Calculated properties

With r²SCAN, we obtain for BaIrPtGe₂ in No. 119 a mean atomic volume of 22 Å³ per atom.
Calculations on Ca₂GaSn₂ in No. 12 with r²SCAN yield an occupation n_5p per Sn atom of 3.3 and a centroid of the occupied Sn 5p PDOS (EF = 0) of -2.50 eV.
With r²SCAN, we obtain for Ta₂Be₃Al in No. 194 an occupation n_5d per Ta atom of 3.9, a centroid of the occupied Ta 5d PDOS (EF = 0) of -1.78 eV, an occupation n_3p per Al atom of 2.0 and a centroid of the occupied Al 3p PDOS (EF = 0) of -3.41 eV.
With r²SCAN, we obtain for CoPt in Cmcm a net magnetic moment μ of 1.2 μ_B/atom. As measured, CoPt (tetragonal, P4/mmm) has a saturation moment per atom of 1.18 μB.